| compound | symmetry | case | method | remark | highest Γ-point phonon frequency [cm^-1] |
|---|---|---|---|---|---|
| Ge1 Ti1 Zn1 | P$\bar{6}$m2 | - | HSE06 | doubtful: it relaxed to a cell whose proportions differ from the given one's by over 8%; without LO-TO splitting | 218 |
| Ga7 P4 Sb3 | R3m | - | PET-OMAD-S (machine-learned potential) | without LO-TO splitting | 355 |
| Nb2InB2 | Cmmm | - | HSE06 | without LO-TO splitting | 998 |
| L21 ZrPd$_2$In | - | - | HSE06 | without LO-TO splitting | 167 |
| PbSe2 | Pa-3 | +2.4% biaxial strain in the (111) plane | SevenNet-0 (machine-learned potential) | without LO-TO splitting | 232 |
| Ca1 Ge1 Mg1 | Pnma | - | PBEsol | without LO-TO splitting | 268 |
| Ge1 Ti1 V1 | I4/mmm | - | SevenNet-0 (machine-learned potential) | without LO-TO splitting | 238 |
| copper metasilicate | R$\bar{3}$ | - | r²SCAN | without LO-TO splitting | 763 |
| HfZr2S3Se3 | P3m1 | - | r2SCAN+rVV10 | without LO-TO splitting | 329 |
| epsilon-tricobalt nitride | - | - | PBEsol | without LO-TO splitting | 592 |
| Ag1 H6 Rb2 Rh1 | P$\bar{3}$m1 | - | HSE06 | without LO-TO splitting | 1854 |
| KBrF2 | P63/mmc | on the lattice of RbBrF2 | PET-MAD-S 1.6 (machine-learned potential) | without LO-TO splitting | 474 |